Simulation summary

r2SCAN run on K2AgIrH6 (P-3m1) (remark: without LO-TO splitting) finished: highest optical phonon frequency at Γ = 1995 cm^-1
r2SCAN run on KGaF3 (P-1) finished: one-third of the trace of the high-frequency dielectric tensor = 2.131, directionally averaged long-wavelength refractive index = 1.460